Simulation summary

trigonal As2 B3 N1 (space group P3m1, No. 156) | optB86b-vdW | mean atomic volume 11.3 Å^3/atom